Q: What does HSEsol+SOC give for In₂BiO₅ in C2/c (remark: doubtful: the cell's symmetry or starting geometry may have kept it from a lower structure)?
A: The electronic DOS in a window of about ±0.4 eV centered on the Fermi energy is 0.199 states/eV per atom.

Task: estimate the DFT (PBEsol) result for nickel monoaluminide (NiAl) in P2₁3.
Answer: electronic DOS in a window of about ±0.4 eV centered on the Fermi energy 0.386 states/eV per atom

Task: estimate the SCAN result for Nb8Al in Fmmm.
Answer: electronic DOS in a window of about ±0.4 eV centered on the Fermi energy 1.003 states/eV per atom

Task: estimate the DFT-LDA result for oxygen substituting for phosphorus (O_P) in CaCu₄P₂ in R3̄m (1 in 8).
Answer: electronic DOS in a window of about ±0.4 eV centered on the Fermi energy 0.205 states/eV per atom

Task: estimate the r2SCAN+SOC result for tungsten substituting for tantalum (W_Ta) in Ta₄AlSi in I422 (1 in 16).
Answer: electronic DOS in a window of about ±0.4 eV centered on the Fermi energy 0.539 states/eV per atom

Task: estimate the LAK result for Y₃ScBiTe₃ in Amm2.
Answer: electronic DOS in a window of about ±0.4 eV centered on the Fermi energy 0.555 states/eV per atom

Q: What does r2SCAN meta-GGA give for cadmium substituting for gallium (Cd_Ga) (9-fold site) in CaCo₂Ga₃ in Cmcm (1 in 12)?
A: The electronic DOS in a window of about ±0.4 eV centered on the Fermi energy is 0.683 states/eV per atom.

Task: estimate the HSE06 hybrid DFT result for a neutral phosphorus-site vacancy (V_P) (site 1 of 3) in Hf₂Co₁₂P₇ in P6̄ (42-atom cell).
Answer: electronic DOS in a window of about ±0.4 eV centered on the Fermi energy 0.169 states/eV per atom, spin polarization around the Fermi energy 48.49 %, net μ_spin per cell 25.28 μB and largest local spin magnetic moment μ_spin 1.758 μB

Q: What does HSE06 hybrid DFT give for cadmium substituting for indium (Cd_In) in Mg₆RhIn₂ in P31m (1 in 12) (remark: doubtful)?
A: The electronic DOS in a window of about ±0.4 eV centered on the Fermi energy is 0.318 states/eV per atom.

Q: What does r2SCAN meta-GGA give for gold substituting for copper (Au_Cu) in Heusler HfCu₂Al in Fm3̄m (1 in 16)?
A: The electronic DOS in a window of about ±0.4 eV centered on the Fermi energy is 0.278 states/eV per atom.

Q: What does r2SCAN+SOC give for a neutral nitrogen-site vacancy (v_N) (site 1 of 2) in ZrNb₄VN₆ in R3 (48-atom cell)?
A: The electronic DOS in a window of about ±0.4 eV centered on the Fermi energy is 0.340 states/eV per atom.

Task: estimate the r2SCAN meta-GGA result for a neutral aluminum-site vacancy (V_Al) (site 1 of 2) in Ti₅AgAl₄ in P4/mmm (40-atom cell).
Answer: electronic DOS in a window of about ±0.4 eV centered on the Fermi energy 0.885 states/eV per atom

Task: estimate the r2SCAN+SOC result for Pb substituting for Sn in SnGe11 in C222 (1 in 4).
Answer: electronic DOS in a window of about ±0.4 eV centered on the Fermi energy 0.029 states/eV per atom

Task: estimate the DFT-LDA result for In2Al4N3P3 in P1.
Answer: electronic DOS in a window of about ±0.4 eV centered on the Fermi energy 0.110 states/eV per atom

Task: estimate the r2SCAN+rVV10 result for a neutral copper-on-iridium antisite defect (Cu_Ir) (site 2 of 2) in Ti₂Ir₂CoCuAl₂ in P4̄m2 (32-atom cell).
Answer: electronic DOS in a window of about ±0.4 eV centered on the Fermi energy 0.439 states/eV per atom, spin polarization around the Fermi energy 29.83 %, net μ_spin per cell 6.017 μB and largest local spin magnetic moment μ_spin 1.524 μB

Task: estimate the HSE06 hybrid DFT result for Y₃Cu₈Ga in Cm.
Answer: electronic DOS in a window of about ±0.4 eV centered on the Fermi energy 0.421 states/eV per atom

Q: What does N12 give for Pt4S2Se3Te3 in Cm?
A: The electronic DOS in a window of about ±0.4 eV centered on the Fermi energy is 0.348 states/eV per atom.

Task: estimate the r2SCAN+rVV10 result for PtCu3 in Pm-3m.
Answer: electronic DOS in a window of about ±0.4 eV centered on the Fermi energy 0.468 states/eV per atom

Task: estimate the r2SCAN meta-GGA result for hafnium substituting for molybdenum (Hf_Mo) in Ti₂Mo₂Rh in I4/mmm (1 in 10).
Answer: electronic DOS in a window of about ±0.4 eV centered on the Fermi energy 0.562 states/eV per atom

Task: estimate the r2SCAN meta-GGA result for Ag substituting for Cu (site 2 of 2) in Cu3Al in Pmmn (1 in 24).
Answer: electronic DOS in a window of about ±0.4 eV centered on the Fermi energy 0.293 states/eV per atom

Task: estimate the SG4 result for a neutral titanium-on-zirconium antisite defect (Ti_Zr) in TiZrCN in R3m (28-atom cell).
Answer: electronic DOS in a window of about ±0.4 eV centered on the Fermi energy 0.312 states/eV per atom

Task: estimate the r2SCAN meta-GGA result for a neutral titanium-site vacancy (V_Ti) in Ti₂SiN in P6₃/mmc (32-atom cell).
Answer: electronic DOS in a window of about ±0.4 eV centered on the Fermi energy 0.408 states/eV per atom

Q: What does DFT (PBEsol) give for Pd₅Zn in P6̄2m?
A: The electronic DOS in a window of about ±0.4 eV centered on the Fermi energy is 1.262 states/eV per atom.

Task: estimate the HSE06 hybrid DFT result for a neutral molybdenum-site vacancy (V_Mo) in HfZrMoN₃ in P6̄m2 (48-atom cell).
Answer: electronic DOS in a window of about ±0.4 eV centered on the Fermi energy 0.380 states/eV per atom